Computed values

4H-SiC (P63mc), Si on C's site next to interstitial H, on the quasi-cubic site of C, net spin 0 μB at charge +1 and 1 μB at charge 0, in a metastable form at charge 0 / HSE06 + one-dimensional multiphonon theory (remark: one charge is never the lowest (negative U); other routes probably dominate; such values missed their lab check badly, and real capture can be far faster) / direct multiphonon capture cross-section at 300 K (hole capture at charge 0): 1e-19 cm² / direct multiphonon capture cross-section at 150 K (hole capture at charge 0): 6.4e-20 cm² / direct multiphonon capture cross-section at 450 K (hole capture at charge 0): 2.9e-19 cm² / direct multiphonon capture coefficient at 300 K (hole capture at charge 0): 9.3e-13 cm³/s / activation energy of the capture cross-section near 300 K (hole capture at charge 0): 0.05 eV
amorphous oxide of Ga and Zn in the atomic ratio 5:1, O atom (neighbours Ga at 1.85 Å (which has 5 O), Ga at 1.86 Å (5 O), Zn at 1.99 Å (4 O)), defect-free, quenched sample 1, 1 eV broadening, energy scale calibrated to ZnO's measured peak / r2SCAN with a full core hole (remark: not checked against measurements; a learned potential made the glass) / peak cross-section of the O K-edge absorption (1st of 3 peaks): 0.90 Mb / peak cross-section of the O K-edge absorption (2nd of 3 peaks): 0.93 Mb / peak cross-section of the O K-edge absorption (3rd of 3 peaks): 0.47 Mb
amorphous In-Ga oxide (In:Ga = 3:1), In atom (bonded to 6 O; 3.92 Å from the defect) at an O vacancy holding one H (charge +1; as H on metal; the missing O was bonded to 3 In; nearest metals In at 2.2 Å, In at 2.5 Å, In at 2.6 Å, In at 2.8 Å and Ga at 3.0 Å) / HSE06 on r2SCAN geometries (remark: such values missed their lab check, which had only other elements; a learned potential made the glass) / quadrupole coupling C_Q of ¹¹⁵In: 161 MHz
bixbyite indium oxide (Ia$\bar{3}$, No. 206), O-Mo pair ($\mathrm{O_{i}}$–$\mathrm{Mo_{In}}$), charge +1, C1 symmetry, local vibrational mode: the 4th highest of 6, mostly of atoms other than the defect's O / r²SCAN (remark: its lab check passed, but had no case like this) / harmonic wavenumber: 668 cm-1 / harmonic wavenumber (¹⁸O in place of ¹⁶O at the defect's O): 665 cm-1